{"compound": "BaS", "space_group": "P63/mmc, no. 194", "method": "DD-RSH-CAM", "calculated band-gap energy [eV]": 3.5, "lab value": "BaS (Fm-3m): band gap = 3.78 eV"}
{"compound": "zinc-blende CuO", "system": "+1.2% strain applied along the [110] axis", "method": "PBEsol", "calculated band-gap energy [eV]": 0.0}
{"compound": "InAlPAs", "space_group": "Pmm2, no. 25", "method": "HSE06", "calculated band-gap energy [eV]": 1.6}
{"compound": "PtB", "space_group": "P63/mmc", "method": "r²SCAN+SOC", "calculated band-gap energy [eV]": 0.0}